DFT results

a single Ir adatom on Cu(110) under 1.5% of biaxial compression was studied in transition-state theory on RPBE with r2SCAN+rVV10's prefactor (remark: not checked against measurements; the adatom is metastable, as it's lower once it enters or rearranges the surface; the prefactor is assumed, and may be tenfold off), where its exchange rate per path with a surface atom at 25 °C equals 3.8e+09 s⁻¹, its exchange rate per path with a surface atom at 100 °C equals 1.5e+10 s⁻¹, its exchange rate per path with a surface atom at 250 °C equals 7.6e+10 s⁻¹ and its exchange rate per path with a surface atom at 400 °C equals 1.8e+11 s⁻¹.

Within rev-vdW-DF2//r2SCAN+rVV10, N₂O adsorption on NH₂- and H-covered Si(100)-2×1, one NH₂ and one H per dimer, all NH₂ on the same side of the row (coverage 0.85 per nm², reacted: split into N2 (unbound) and O (on Si), 1 N-O bond opened) (remark: not checked against measurements; other products may be lower) is found to have a ΔE_ads, reactive, from the gas phase (exothermic < 0) of -4.59 eV.

Within DFT-r2SCAN, Hf on Ta's site in amorphous Ta4N5 (mean over sites) (remark: not checked against measurements; a learned potential made the glass) is found to have an energy of substitution with Hf and Ta chemical potentials taken from the bulk elements of -1.19 eV.

Within DFT-r2SCAN, a Zn atom (bonded to 4 O; 3.19 Å from the defect) at interstitial H (charge -1; as a hydroxyl; nearest metals Zn at 2.5 Å, Zn at 2.5 Å, Zn at 2.7 Å, In at 2.9 Å and Zn at 3.1 Å) in amorphous In-Zn oxide (In:Zn = 1:2) (remark: not checked against measurements; a learned potential made the glass; it may ionize in a larger cell; metals trap two of the electrons, and in HSE06 such forms are almost never as stable as charge +1; includes a lasting rearrangement of the glass; without the cell's charged background, about 0.2 eV higher per unit of positive charge; with the core hole its sign may differ) is found to have a Zn 1s binding energy shift in the initial-state approximation, relative to the Zn mean in the pristine film of 0.01 eV and an initial-state Zn 1s core-level shift (CLS) from the same atom's binding energy in the pristine structure of -0.11 eV.

An In atom (bonded to 4 O and 1 H; to 5 O without the defect; 1.87 Å from the defect) at an O vacancy holding one H (charge -1; as H on metal; the missing O was bonded to 4 In; nearest metals In at 1.9 Å, In at 2.0 Å, In at 2.3 Å, In at 2.3 Å and Ga at 3.5 Å) in In-Ga-Zn oxide (amorphous, 3:1:2 metal atomic ratio) was studied in DFT-r2SCAN (remark: not checked against measurements; a learned potential made the glass; metals trap two of the electrons, and in HSE06 such forms are almost never as stable as charge +1; without the cell's charged background, about 0.2 eV higher per unit of positive charge; with the core hole its sign may differ), where its In 1s binding energy shift in the initial-state approximation, relative to the In mean in the pristine film equals 0.14 eV and its initial-state In 1s core-level shift (CLS) from the same atom's binding energy in the pristine structure equals 0.35 eV.

HfCl4 adsorbed on a full inhibitor layer of trimethoxy(propyl)silane (bound by Si(nPr)(OMe)3 + H* → SiC5H13O2* + CH4O; 2.5 per nm²) on amorphous HfO2 with 6.7 OH per nm² (1.19 nm² cell) was studied in r2SCAN+rVV10 (remark: it binds more strongly between the inhibitors; one patch of a glass that a learned potential made), where its shortest chlorine–hydrogen distance, from the molecule to the surface equals 2.54 Å, its closest approach of the molecule's Hf to any inhibitor O atom equals 2.21 Å, its height of the precursor Hf atom above the topmost heavy atom of the undisturbed layer equals -0.6 Å and its Bader net charge of the adsorbate equals -0.05 e.

The etch step H(g) → H (on its neighbour Ge), with the surface's Ge-Ge parted (the first reaction of H• near the Ge-Ge back bond of (*Ge)2(*GeCl)GeCl) on Ge(100)(2×1)-Cl, one Cl atop each dimer atom (A = 1.28 nm² per surface cell) was studied in r2SCAN+rVV10 (remark: the saddle may be that of another motion), where its change in zero-point energy from the adsorbed state to the transition state equals 0.00 eV and its difference in zero-point vibrational energy between the transition state and the separated reactants equals 0.03 eV.

the gas-phase reaction MnI → Mn + I was studied in PBE0-D3(BJ), where its initial-state Mn-I bond length for the ligand that is lost equals 2.593 Å, its Wiberg-Mayer bond order to the leaving group (total) equals 0.60, its relaxed force constant of the dissociating bond equals 124 N/m, its total Bader charge of the departing ligand in the reactant complex equals -0.62 e and its bond snapping energy (electronic, unrelaxed fragments) equals 273 kJ/mol.

An O atom (bonded to 1 In and 3 Zn; 3.72 Å from the defect) at interstitial H (charge +1; as a hydroxyl; nearest metals Zn at 2.3 Å, In at 2.6 Å, In at 2.6 Å, Zn at 2.6 Å and In at 2.9 Å) in amorphous ternary oxide containing indium and zinc in a mole ratio of 2 to 1 was studied in HSE06 on r2SCAN geometries (remark: such values missed their lab check; a learned potential made the glass), where its nuclear quadrupole coupling constant C_Q of ¹⁷O equals 2.05 MHz.

Hf(NMe2)4 adsorbed on hydroxylated bixbyite In2O3(111), with 3.4 bridging OH per nm² (adsorbed without dissociation, 0.56/nm²) was studied in RPBE-D3//r2SCAN+rVV10 (remark: not checked against measurements; at best metastable, as a reacted form is lower in r2SCAN+rVV10; a bond of the surface opens), where its electronic adsorption energy ΔE_ads, exothermic negative equals -1.48 eV.

Within r2SCAN ΔSCF, a Ga atom (with a share of the trapped electrons; neighbours O at 1.85, 1.98, 2.02 and 2.20 Å; nearest metal In at 2.74 Å; 1.72 Å from the defect) at an O vacancy (charge 0; the missing O was bonded to 1 In, 2 Ga and 1 Zn; nearest metals In at 1.2 Å, Ga at 1.7 Å, Ga at 2.3 Å, Zn at 2.6 Å and In at 3.6 Å) in amorphous InGaZnO4 (cooled at 270 K/ps) (remark: not checked against measurements; a learned potential made the glass) is found to have a Ga 2p core-level binding energy shift relative to the Ga average in the defect-free film of -0.34 eV.

Within DFT-PBEsol, the step along [011] on the (100) surface of TiN [Fm-3m] (unreconstructed, one layer high, from the vicinal (3 -1 1) surface with terraces 4.5 Å wide, lowest-energy edge termination in PBEsol at midway chemical potentials, whose least coordinated atom is N with 3 neighbours, with 0.5 more N atoms per period than the crystal and its terraces would have, for the N atom with 5 neighbours within 2.53 Å) is found to have an outward displacement from the bulk position normal to the vicinal surface of -0.04 Å and an average change from bulk in the lengths of bonds to neighboring atoms of -0.4 %.